MgCd3SeTe3 (space group #156) was studied in r²SCAN+D4, where its directional harmonic mean hole mass ⟨1/mh*⟩⁻¹ equals 0.317 m_e. C16N8H48Br3Cl (space group #1) was studied in DFT-r2SCAN (remark: doubtful), where its directional harmonic mean hole mass ⟨1/mh*⟩⁻¹ equals 5.404 m_e. Within DFT-PBEsol, BeZnTeSe (space group #26) is found to have a directional harmonic mean hole mass ⟨1/mh*⟩⁻¹ of 0.367 m_e, a VRH shear modulus G of 33.71 GPa, a polycrystalline Young's modulus (Hill) of 85.57 GPa, a highest phonon frequency at q = 0 for the cell used in the calculation of 480.8 1/cm, a formation energy referenced to the Pmc21 phases of BeZnTe2 and BeZnSe2 of 37.21 meV/atom and a Poisson's ratio (Voigt–Reuss–Hill average) of 0.269. Within r²SCAN+D3(BJ)-ATM, GaAl2BN4 (space group I-4) is found to have a directional harmonic mean hole mass ⟨1/mh*⟩⁻¹ of 0.633 m_e. Fr2NiHF3 (space group Fmm2) was studied in DFT-r2SCAN (remark: doubtful), where its directional harmonic mean hole mass ⟨1/mh*⟩⁻¹ equals 8.468 m_e. Within DFT-PBEsol, SnPb5S3Se3 (space group #8) (remark: doubtful: the gap is so narrow that the bands may be inverted) is found to have a directional harmonic mean hole mass ⟨1/mh*⟩⁻¹ of 0.127 m_e. Within DFT-r2SCAN, BaHCl2 (space group P2/m) (remark: doubtful) is found to have a directional harmonic mean hole mass ⟨1/mh*⟩⁻¹ of 1.395 m_e. Within DFT-r2SCAN, TiWO5 (space group #8) is found to have a directional harmonic mean hole mass ⟨1/mh*⟩⁻¹ of 2.280 m_e. Within DFT-PBEsol, Fr2KYBr6 (space group #225) (remark: doubtful) is found to have a directional harmonic mean hole mass ⟨1/mh*⟩⁻¹ of 1.704 m_e. FeWO4Cl (space group #129) was studied in rVV10 (remark: not the ground state; doubtful), where its directional harmonic mean hole mass ⟨1/mh*⟩⁻¹ equals 2.830 m_e. Within optB88-vdW, Pb2CdO2Cl2 (space group #12) is found to have a directional harmonic mean hole mass ⟨1/mh*⟩⁻¹ of 1.413 m_e. Zr6TeSSe10 (space group #1) was studied in r²SCAN+rVV10, where its directional harmonic mean hole mass ⟨1/mh*⟩⁻¹ equals 0.359 m_e and its formation energy referenced to the Cm phases of Zr3SSe5 and Zr3TeSe5 equals 1.567 meV/atom. PdPbF6 (space group R-3m) was studied in DFT-HSE06 (remark: doubtful), where its directional harmonic mean hole mass ⟨1/mh*⟩⁻¹ equals 2.158 m_e. BaAl2O4 (space group #11) was studied in LMBJ (remark: doubtful), where its directional harmonic mean hole mass ⟨1/mh*⟩⁻¹ equals 2.646 m_e. Within BEEF-vdW, Sr6TeS4Se (space group #12) is found to have a directional harmonic mean hole mass ⟨1/mh*⟩⁻¹ of 0.545 m_e. Within DFT-r2SCAN, Ag4Al3GaSe8 (space group #1) is found to have a directional harmonic mean hole mass ⟨1/mh*⟩⁻¹ of 0.474 m_e and a formation energy referenced to the Pna21 phases of AgAlSe2 and AgGaSe2 of 0.717 meV/atom.